PbS (Cmcm, orthorhombic) was studied in r²SCAN+rVV10, where its a-axis length equals 4.135 Å, its b-axis lattice constant equals 11.75 Å, its lattice constant c equals 4.263 Å, its crystal density equals 7.675 g cm⁻³ and its average distance from each atom to its closest neighbor equals 2.685 Å. As measured, PbS (galena, Fm-3m) has a density of 7.4 g/cm³.